Task: estimate the r2SCAN+rVV10 result for TiMnCoSn [#216].
Answer: formation energy from the elements -0.20 eV per atom

Q: What does r2SCAN give for Ba2OsAs2 [#139] (remark: doubtful: it includes the strain energy of another functional's geometry)?
A: The formation energy from the elements is -0.41 eV per atom.

Q: What does BLYP give for Ca4BiSe2Cl [I4/mmm]?
A: The formation energy from the elements is -1.79 eV per atom.

Q: What does HSE06 give for Na2PbMnP2O8 [#164]?
A: The formation energy from the elements is -2.24 eV per atom.

Task: estimate the r2SCAN result for Hg2SnSiP4 [#82].
Answer: formation energy from the elements -0.05 eV per atom

Task: estimate the PET-OMAD-S+D3(BJ) (machine-learned potential) result for CdGaAlSe2TeS [#1].
Answer: formation energy from the elements -0.60 eV per atom

Task: estimate the r2SCAN result for Cr2Te3 [#148].
Answer: formation energy from the elements -0.46 eV per atom

Task: estimate the r2SCAN result for MgPt4PdSb [#123].
Answer: formation energy from the elements -0.54 eV per atom

Task: estimate the LDA result for MoIr [#166].
Answer: formation energy from the elements -0.13 eV per atom

Q: What does r2SCAN give for Mg3Cu3Bi4 [#215]?
A: The formation energy from the elements is 0.11 eV per atom.

Q: What does PBEsol give for PbCu2GeO4 [I222]?
A: The formation energy from the elements is -1.05 eV per atom.

Task: estimate the PET-MAD-S 1.6 (machine-learned potential) result for Y2Sc2BiTe3 [#65].
Answer: formation energy from the elements -1.31 eV per atom

Task: estimate the LDA result for TlAsP2Te6 [P21] (remark: doubtful: it includes the strain energy of another functional's geometry).
Answer: formation energy from the elements 0.07 eV per atom

Task: estimate the HSE06 result for RhCo2Pt2Al5 [#123] (remark: doubtful).
Answer: formation energy from the elements -0.95 eV per atom

Task: estimate the vdW-DF2 result for SrNb2O6 [#51] (remark: doubtful: it includes the strain energy of another functional's geometry).
Answer: formation energy from the elements -3.17 eV per atom

Q: What does PET-MAD-S 1.6 (machine-learned potential) give for CsHgInF6 [P312]?
A: The formation energy from the elements is -2.48 eV per atom.

Task: estimate the PBEsol result for MgPd2Zn [#221].
Answer: formation energy from the elements -0.64 eV per atom

Q: What does LDA give for ZrHf2PtS8 [P3m1] (remark: doubtful: it includes the strain energy of another functional's geometry)?
A: The formation energy from the elements is -1.39 eV per atom.

Task: estimate the LDA result for NaCaIrH6 [#131].
Answer: formation energy from the elements -0.69 eV per atom

Q: What does mBEEF give for Mn5Fe2Pt7 [P4/mmm] (remark: not the ground state; doubtful: it includes the strain energy of another functional's geometry)?
A: The formation energy from the elements is -0.53 eV per atom.

Task: estimate the HSE06 result for Mg2CdZnS4 [#1].
Answer: formation energy from the elements -1.19 eV per atom

Task: estimate the MACE-MPA-0 (machine-learned potential) result for Y4HfPt5 [P4/mmm].
Answer: formation energy from the elements -1.15 eV per atom

Task: estimate the PBEsol result for Au5In [#155].
Answer: formation energy from the elements -0.09 eV per atom

Q: What does MACE-MPA-0 (machine-learned potential) give for Ta2CrFe [Pm-3m]?
A: The formation energy from the elements is -0.14 eV per atom.